{"compound": "Cl substituting for Co at the coincidence interface of B20 CoSi(001) with bcc Ta(110)", "system": "area per solute 1.15 nm², surface cell ratio 6:15, relative rotation 1°, residual Ta strain 2.7% / -3.2%", "method": "r²SCAN", "remark": "not checked against measurements; an idealized interface, with no sites tried inside the Ta; r2SCAN probably overstates its magnetism; the host has moments that may be an artifact; the interface was relaxed in a higher electronic state; the conductor would break within itself first", "free-surface segregation energy from a substitutional site in bulk CoSi (negative if bound) (solute on the CoSi fracture surface) [eV]": -7.76}
{"compound": "gas-phase silylation reaction Cu(acac)2 + SiH2Cl2 ⟶ Cu(SiHCl2)(acac) + H(acac)", "system": "Hacac: acetylacetone (enol), acac: acetylacetonate", "method": "transition-state theory with Eckart tunneling on r²SCAN-D4//ωB97X-D3(BJ)", "remark": "not checked against measurements", "log10 of the rate constant in cm³ molecule⁻¹ s⁻¹ (100 °C, high-pressure limit)": -29.9, "log10 of the rate constant in cm³ molecule⁻¹ s⁻¹ (200 °C, high-pressure limit)": -26.7, "log10 of the rate constant in cm³ molecule⁻¹ s⁻¹ (300 °C, high-pressure limit)": -24.6, "log10 of the rate constant in cm³ molecule⁻¹ s⁻¹ (400 °C, high-pressure limit)": -23.1}
{"compound": "ordered Mg0.5Zn0.5O", "space_group": "Pmc21, orthorhombic", "system": "Re_Mg, alloy with ordered site occupancies", "method": "HSE06", "distance from the Re atom to its nearest neighbour, O (charge +4) [Å]": 1.78, "displacement of the Re atom from the lattice site (charge +4) [Å]": 0.29, "distance from the Re atom to its nearest neighbour, O (charge +3) [Å]": 1.83, "displacement of the Re atom from the lattice site (charge +3) [Å]": 0.35, "distance from the Re atom to its nearest neighbour, O (charge +2) [Å]": 1.85, "displacement of the Re atom from the lattice site (charge +2) [Å]": 0.38}
{"compound": "zinc-blende Si0.5Ge0.5", "system": "Ni_Si, an ordered alloy, charge -2, spin 1, about C3v symmetry, nucleus: Si with 4 Ge at 2.40 to 2.41 Å, 3.87 Å from the atom with the most spin, mean of 6 alike", "method": "DD-PBE0 on HSE06 geometries", "net spin on the atom (in its Voronoi cell) [electrons]": 0.037}
{"compound": "β-Ga2O3(010), hydroxylated, terminal OH 5.8 nm⁻², bridging OH 5.8 nm⁻²", "system": "reaction OH* + N2H4 → NHNH2* + H2O (surface group's replacement), 1.37 nm² slab cell", "method": "r²SCAN+rVV10", "remark": "not checked against measurements; the barrier may be largely the molecule's release from another site", "activation barrier (from the adsorbed state) [eV]": 1.15, "transition-state energy (relative to the separated reactants) [eV]": -0.41, "reverse barrier (from the adsorbed products) [eV]": 0.01}
{"compound": "the aqueous cleavage of the Zn-Se bond of Zn(OH)(H2O)2-SeH (a cluster model of ZnSe) by HBr", "system": "3 further explicit waters, etchant at 1 mol/L, its parts already together, a path on which the metal first binds the new group", "method": "ωB97M-V/C-PCM//B3LYP-D4", "remark": "this method missed its lab check; includes the metal's uptake of water; the metal may hold too few waters", "Gibbs energy of the reactant complex relative to the separated reactants (25 °C) [kJ/mol]": -71.2, "Gibbs energy of the first transition state relative to the separated reactants (Zn-Br forms, 25 °C) [kJ/mol]": -65.9, "Gibbs energy of the intermediate relative to the separated reactants (with the bond whole and a new group other than water on the metal, 25 °C) [kJ/mol]": -88.9, "Gibbs energy of the second transition state relative to the separated reactants (Zn-Se breaks, 25 °C) [kJ/mol]": -42.6, "Gibbs energy of the product complex relative to the separated reactants (25 °C) [kJ/mol]": -49.0}
{"compound": "reaction Rh(acac)(cod)* → Rh(acac)* + cod* on Rh(111) precovered with 11.4 Al per nm²", "system": "1.57 nm² cell, acac: acetylacetonate, cod: 1,5-cyclooctadiene", "method": "harmonic transition-state theory on rev-vdW-DF2", "remark": "this method missed its lab check on clean surfaces' barriers; a bond is so stretched that an adsorbate may be little more than its pieces; the layer has a lower arrangement that the search missed; the barrier may be far too high, as the path may not begin at the reactant's lowest pose; the saddle has no imaginary mode on a rigid slab; the surface itself rearranges; the search may have missed a lower arrangement of the layer; may be too fast, as any rise to the separated fragments isn't counted", "log10 of the forward rate constant in s⁻¹ (200 °C)": 1.2, "log10 of the forward rate constant in s⁻¹ (300 °C)": 3.5, "log10 of the forward rate constant in s⁻¹ (400 °C)": 5.1}
{"compound": "monoclinic HfO2", "space_group": "P21/c", "system": "Sn on Hf's site next to interstitial Li, net spin 0 μB at charge +1 and 1 μB at charge 0", "method": "DD-r²SCAN", "remark": "one charge is never the lowest (negative U)", "transition level above valence band (+1/0) [eV]": 5.12, "transition level below conduction band (+1/0) [eV]": 1.46}
{"compound": "tetragonal magnesium fluoride", "system": "Au_i", "method": "HSE06", "remark": "the guest may have taken a host atom's site", "distance from the Au atom to its nearest neighbour, F (charge +3) [Å]": 1.89, "distance from the Au atom to its nearest neighbour, F (charge +2) [Å]": 2.00}
{"compound": "H_i in a-In-Al-Zn-O (In:Al:Zn = 3:1:2)", "system": "mean across samples", "method": "HISS + transition-state theory with r²SCAN prefactors", "remark": "a learned potential made the glass; the activation energy is too high, to judge by measurements on In-Ga-Zn oxides", "log10 of the defect's diffusivity in cm²/s (at 100 °C, Fermi level at the conduction band minimum, with trapping at charge -1)": -19.4, "log10 of the defect's diffusivity in cm²/s (at 200 °C, Fermi level at the conduction band minimum, with trapping at charge -1)": -15.5, "log10 of the defect's diffusivity in cm²/s (at 300 °C, Fermi level at the conduction band minimum, with trapping at charge -1)": -13.0, "log10 of the defect's diffusivity in cm²/s (at 400 °C, Fermi level at the conduction band minimum, with trapping at charge -1)": -11.3}
{"compound": "germanium", "system": "Al_Ge-S_Ge pair, at the measured lattice, charge 0, spin 1/2, about C3v symmetry, nucleus: S with 1 Al at 2.41 Å and 3 Ge at 2.51 to 2.52 Å, part of the defect, 2.51 Å from the atom with the most spin", "method": "HSE06", "remark": "the cell is far too small for this state; sensitive to the k-mesh", "quadrupole coupling eQVzz/h of ³³S [MHz]": 9.30, "field-gradient asymmetry η": 0.00, "net spin on the atom (in its Voronoi cell) [electrons]": 0.057, "net s spin on the atom (in its PAW sphere) [electrons]": 0.049, "net p spin on the atom (in its PAW sphere) [electrons]": -0.009, "net d spin on the atom (in its PAW sphere) [electrons]": 0.003}
{"compound": "intermediate in the aqueous cleavage of the Zn-O bond of Zn(OH)(H2O)2-OSn(OH)3 (a cluster model of an oxide of In, Ga, Zn or Sn, such as IGZO or ITO) by HF", "system": "3 further explicit waters, etchant at 1 mol/L, a path on which the metal first binds the new group; at this point: with the bond whole and a new group other than water on the metal", "method": "B3LYP-D4/C-PCM", "angle between the new bond and the bond to the leaving group [degrees]": 96}